formula & method & dopant-induced volume change ΔV [Å³] & residual energy following removal of the dopant impurity [eV] & size of the volume change retained after the dopant is taken out [Å³] \\
\hline
As_Si at the a-Ti$_{0.33}$Si$_{0.67}$/Si contact (plane 1, site 1, 4 Si neighbours, sample 3) & r2SCAN meta-GGA & 1.48 & 0.00072 & 0.10 \\
phosphorus in place of germanium at site 5, coordinated to 3 Ti and 2 Si, inside the amorphous Ti$_{0.33}$(Si,Ge)0.67 layer contacting the Si$_{0.5}$Ge$_{0.5}$ substrate (sample 3) & r2SCAN meta-GGA & -2.53 & 2e-05 & 0.094 \\
Sb in a void of the film (site 2, with 3 Ti and 6 Si as neighbours) at a contact of amorphous Ti0.50Si0.50 on Si, sample 1 & r2SCAN meta-GGA & 21.2 & 0.00027 & 0.00027 \\